First-principles data

When an MFM capacitor at 0 V (ferroelectric: tetragonal P4mm BaTiO3 (001), both electrodes: Pt (001)) (17 cation layers with TiO2 termination, fcc Pt coherently strained to the film in-plane, ideal abrupt interfaces, single domain, full Nb substitution of the outermost cation plane at the top interface, polarization pointing to the top interface, plane 1 at the bottom interface) is calculated with r2SCAN+rVV10 (remark: not checked against measurements), the DOS at the Fermi level in cation layer 13 is 0.00032 per eV per cation, the DOS at the Fermi level in cation layer 14 is 1.7e-05 per eV per cation, the DOS at the Fermi level in cation layer 15 is 0.0048 per eV per cation, the DOS at the Fermi level in cation layer 16 is 0.0010 per eV per cation and the DOS at the Fermi level in cation layer 17 is 0.091 per eV per cation.
We ran PBEsol on HSE06 geometries on the C_O-Lu_Hf associate in baddeleyite-type HfO2 (charge +2, spin 1/2, on the O site with 3 Hf at a mean 2.08 Å, about C1 symmetry, nucleus: Lu with 6 O at 2.13 to 2.28 Å and 1 C at 2.65 Å, part of the defect, 2.65 Å from the atom with the most spin) (remark: the isotropic part lacks core polarization) and found that its isotropic ¹⁷⁵Lu hyperfine coupling a is -8.00 MHz and its anisotropic ¹⁷⁵Lu hyperfine constant b (A∥ = a + 2b) is 1.56 MHz.
We ran PBEsol + Landauer transport on Zn at the (310)[001] Σ5 STGB of bcc Mo (substitutional at Mo site, 6.37 solute atoms/nm²) (remark: the same calculation in r2SCAN missed its lab check on pure metals' clean boundaries; the solute changed the boundary's structure; may not be converged) and found that its RA_doped − RA_clean is 0.589 fΩ m², its RA product is 1.23 fΩ m², its electron reflection coefficient R (mean) is 60.8 % and its areal Landauer conductance is 0.4958 ×10¹⁵ S/m².
When the band of the antisymmetric deformation of CH3 bonded to C (2 modes per cell) at the reacting site after the step O-H* + Ru(EtCp)2 → O-Ru(EtCp)* + EtCpH on surface-hydroxylated α-Al2O3(0001) with bridge-bonded OH at an areal density of 15.3 nm⁻² (1.4 nm² surface cell) is calculated with rev-vdW-DF2 (remark: such values missed their lab check in r2SCAN+rVV10; the product may have lower forms), the intensity-weighted centroid of the harmonic frequencies is 1454 cm^-1.